Calculated properties

According to DFT-PBEsol, a thin (110)-oriented layer of MgAuIn intermetallic (~9 Å thick, outermost Au replaced by Hg) has a nearest-neighbor distance averaged over all atoms of 2.778 Å, a thickness d from the bottommost to the topmost atom of 7.242 Å and a distance from a substituted site to the nearest host atom in the film of 2.829 Å.
At the DFT (LDA) level, the Re_Ga defect in hexagonal InGaO3 (1 of 6 replaced) (remark: doubtful: it includes the strain energy of another functional's geometry) shows a substitution energy E_sub of 4.6 eV.
According to vdW-DF-C09, the scandium rhodium phosphide Sc3Rh7P4 [C2/m] has a N(E) within ~0.4 eV of EF of 0.535 states/eV per atom.
According to DFT-PBEsol, the (010) surface of BiGaO3 [Pmc21] (17.6 Å film) has an electron affinity (EA) of 3.8 eV.
According to DFT (r2SCAN), Fe3Pt5CoNi [Pm] has a N(E) within ~0.4 eV of EF of 0.602 states/eV per atom, a spin polarization near the Fermi level of -51.91 %, a largest atomic spin magnetic moment of 3.349 μB and an enthalpy of mixing ΔH_mix from the P2/m end members Fe3Pt5Ni2 and Fe3Pt5Co2 of -0.653 meV per atom.
According to DFT (LDA), the Si_Ga defect (site 1 of 2) in Ga4Al2P3As3 [P-4m2] (1 of 16 replaced) has a computed largest Eg near the Fermi energy of 0.917 eV and a computed E_gap (HOMO-LUMO) of 0.000 eV.
At the hybrid DFT (HSE06) level, Fe3RuAl12 intermetallic [Amm2] shows a formation energy from the elements of -0.2 eV per atom.
At the MS0 level, the (1 0 0) face of FeCoPt intermetallic [I4mm] (5.3 Å thick) shows a net magnetization of 1.8 μ_B/atom.
According to DFT (r2SCAN), ordered Sr2.5Ca0.5Sn5 [Amm2] has an isotropic aggregate VS of 1.946 km/s and a Debye temperature ΘD from the average sound velocity of 204.7 K.
At the r2SCAN+D3(BJ) level, WReS2Te2 [Cm] shows a cell volume per atom of 22 A^3/atom.
According to DFT (r2SCAN), the (001) surface of wolframite-type FeVO4 [P2/c] (7.1 Å film) (remark: not the ground state) has an IP of 6.6 eV.
At the MACE-MPA-0 (machine-learned potential) level, ordered Cd0.6Zn0.4Se0.2Te0.8 [I-4m2] shows a shear modulus (VRH average) of 15.17 GPa, a Hill-averaged Young's modulus of 40.45 GPa, a stiffness matrix element C11 of 64.80 GPa, a stiffness matrix element C12 of 19.97 GPa, a stiffness matrix element C13 of 34.76 GPa and a stiffness matrix element C33 of 55.64 GPa.